[r²SCAN] a-InGaZnO4 at a low density of 5.53 g/cm³, In atom (neighbours O at 2.12, 2.17, 2.19, 2.24, 2.24 and 2.25 Å; nearest metal In at 3.19 Å; 2.73 Å from the defect) at interstitial H (charge +1; as a hydroxyl; nearest metals In at 2.7 Å, In at 2.7 Å, Ga at 2.9 Å, In at 3.6 Å and Ga at 4.0 Å) (remark: not checked against measurements; a learned potential made the glass; without the cell's charged background, about 0.2 eV higher per unit of positive charge; with the core hole its sign may differ): initial-state indium 1s core-electron binding energy minus its mean value in the film without defects = 0.08 eV, In 1s binding energy shift without final-state effects, relative to the same atom in the absence of the defect = 0.17 eV